First-principles data

At the r2SCAN+U level, LaCoO3 in P-1, No. 2 (substrate: SrTiO3(001)) shows a strain at the best simple match to SrTiO3(001) of 2.8 % and a smallest cell that fits SrTiO3(001) within 2% of 153 Å².